Calculated properties

[BEEF-vdW] Ir3Co (Imm2), (100) surface, 8.1 Å film: DOS within ~0.2 eV of E_F = 1.565 states/eV per atom, degree of spin polarisation around E_F = -16.76 %, maximum site-projected spin moment = 1.715 μB
[MACE-MPA-0 (machine-learned potential)] TaMo3W2Al2 (I4mm): formation energy per atom = -0.06 eV/atom
[DFT-r2SCAN] Li2SiTeSe2 (Cmc21): formation energy per atom = -0.89 eV/atom
[HSE12s] BaTiH4 (R-3m), (11-20) surface plane, film 3.4 angstroms in thickness (remark: doubtful): calculated bandgap = 0.29 eV
[DFT (LDA)] OsTe2 (osmium ditelluride) (Pnnm), (100) surface plane, film 21.1 angstroms in thickness: calculated bandgap = 0.00 eV
[DFT (LDA)] TiPdPb (F-43m): calculated largest energy gap near the Fermi level = 0.400 eV, calculated energy of the lowest unoccupied state relative to the highest occupied state = 0.400 eV
[DFT-PBEsol] Ti2TaMo3 (P3m1), (11-20) surface plane, film 9.1 angstroms in thickness: E_surf = 2.57 J/m²
[DFT-r2SCAN] Ti3Cu3O (Fd-3m), Ge_{Cu} (12-fold site), 1 out of 12 (remark: doubtful: the average over energy may be far from the value at the Fermi level itself, and can even change the other way): DOS within ~0.4 eV of E_F = 0.839 states/eV per atom
[MACE-MPA-0 (machine-learned potential)] Ti4In5AgAl6 (Fmmm): cell volume per atom = 17.8 Å³ per atom
[DFT (LDA)] CaZn2AlSi (Imm2) (remark: doubtful: it includes the strain energy of another functional's geometry): formation energy per atom = -0.36 eV/atom
[DFT-PBEsol] SrRuO3 (monostrontium ruthenate) (I4/mcm), Zr_{Sr}, 1 out of 8 (remark: doubtful): substitution energy E_sub = -0.57 eV
[DFT-PBEsol] C15 TaV2 (Fd-3m), Sb_{Ta}, 1 out of 8: substitution energy E_sub = 0.12 eV
[PET-MAD-S 1.6 (machine-learned potential)] NbSn3S8 (C2/m), isolated sheet, 1L (remark: doubtful: it includes the strain energy of another functional's geometry): formation energy per atom = -0.64 eV/atom
[HSEsol] AgBr, (110) film, about 14 Å thick, with Rb for the outermost Ag: electron affinity χ = 0.99 eV
[SevenNet-0 (machine-learned potential)] Ti6WAl5 (Cmmm), (010) surface plane, film 12.3 angstroms in thickness: E_surf = 1.72 J/m²
[rev-vdW-DF2] BeSe8 (P1), middle pair: calculated largest energy gap near the Fermi level = 0.289 eV, calculated energy of the lowest unoccupied state relative to the highest occupied state = 0.289 eV
[DFT-PBEsol] Y3Zn2Si4 (C2/m): formation energy per atom = -0.74 eV/atom
[DFT-HSE06] La2RhSn4 (Amm2), (110) surface plane, film 4.8 angstroms in thickness: work function φ = 3.44 eV
[DFT-r2SCAN] CdHg3Te4 (R3m), (11-20) surface plane, film 9.2 angstroms in thickness: E_surf = 0.16 J/m²
[DFT-HSE06] SrLaAg2Ge2 (P-3m1), (11-20) surface, 6.8 Å film: calculated bandgap = 0.00 eV
[DFT-r2SCAN] HgZnS2 (Pm), neutral S vacancy (site 4 of 6), 24-atom cell: mean radial displacement of the defect's first coordination shell (positive outward) = -0.162 Å, displacement d_max of the most displaced host atom = 1.495 Å
[DFT-PBEsol] MgCd2Hg2S5 (Imm2), (100) surface, 8.2 Å film: valence band maximum below the vacuum level = 5.82 eV
[rMS-RPBEl] anti-ReO3-type trisodium nitride, O_{N}, 1 out of 8: DOS within ~0.4 eV of E_F = 0.233 states/eV per atom
[vdW-DF-C09] Rh3Cu (R-3m): DOS within ~0.2 eV of E_F = 1.156 states/eV per atom, Fermi velocity averaged over the Fermi surface = 4.286 10⁵ m/s
[DD-PBE0] 2H-SiC (P63mc), Au substituting for Si, 6.25% Au: calculated largest energy gap near the Fermi level = 1.540 eV, total magnetic moment per cell = 2.999 μB, maximum site-projected spin moment = 0.592 μB; vs experiment: undoped SiC (2H, P63mc): band gap = 3.2 eV
[BLYP] Mg4Hf4Sb3As (Amm2): DOS within ~0.4 eV of E_F = 0.427 states/eV per atom
[DFT (LDA)] ZnTe (zinc telluride), Sn_{Te}, 1 out of 16: calculated energy of the lowest unoccupied state relative to the highest occupied state = 0.000 eV
[HSE03] FePt5 (P-62m): DOS within ~0.2 eV of E_F = 0.519 states/eV per atom, degree of spin polarisation around E_F = -48.73 %, maximum site-projected spin moment = 3.780 μB
[r2SCAN+SOC] SrLa3Rh8 (R3m), neutral V_{La} (next to 4 La and 12 Rh), 36-atom supercell, elemental reference states (remark: doubtful: it includes the strain energy of another functional's geometry): formation energy = 2.76 eV
[DFT-PBEsol] Pb3ZrTiSnO9 (Cm): average electron effective mass = 0.36 m_0
[optB88-vdW] InGa2Al2N5 (Imm2), neutral In_{Ga}, 30-atom simulation cell: calculated largest energy gap near the Fermi level = 1.814 eV, calculated energy of the lowest unoccupied state relative to the highest occupied state = 1.814 eV
[MACE-MPA-0 (machine-learned potential)] CaZn3Ga (I4mm): formation energy per atom = -0.29 eV/atom